Compound & System & Theory & Closest H···N hydrogen-bonding contact, surface O-H as donor [Å] & Largest change in In-N bond length on adsorption [Å] & Largest change in C-N bond length on adsorption [Å] \\
\hline
tris(N,N'-diisopropylformamidinato)indium adsorbed on α-cristobalite SiO2(101) with 4.9 single silanols per nm² & not dissociated, surface concentration 0.61E14 cm-2 & r2SCAN+rVV10 & 1.71 & 0.052 & 0.025 \\